Simulation summary

crystal; case; functional; remark; result
C–H bond cleavage in adsorbed 1,3-cyclohexadiene to give cyclo[CH2CHCHCHCHCH]* and H* on Mo(110); chd: 1,3-cyclohexadiene; harmonic transition-state theory on rev-vdW-DF2; this method missed its lab check on barriers; "log10 of the forward rate constant in s⁻¹ at 200 °C 11.7; log10 of the forward rate constant in s⁻¹ at 300 °C 12.0; log10 of the forward rate constant in s⁻¹ at 400 °C 12.2; lg(k_rev/s⁻¹) at 300 °C, site-normalised, unit coverages 5.7; common logarithm of the reaction probability per molecule striking the surface from the gas at 300 °C 0.0"
reaction Ru(dmpd)2* + O* → Ru(dmpd)* + CH3C(CH2)CHC(CH2)(CH3)O* on Ru(10-15); dmpd: 2,4-dimethylpentadienyl; harmonic transition-state theory on RPBE//rev-vdW-DF2; "a much lower path may exist; only an estimate, as no saddle converged"; "log₁₀(k1/s⁻¹), forward step, per site with θ = 1 for each adsorbed reactant, T = 200 °C -9.6; log₁₀(k1/s⁻¹), forward step, per site with θ = 1 for each adsorbed reactant, T = 300 °C -5.3; log₁₀(k1/s⁻¹), forward step, per site with θ = 1 for each adsorbed reactant, T = 400 °C -2.3; lg(k_rev/s⁻¹) at 300 °C, site-normalised, unit coverages -12.2"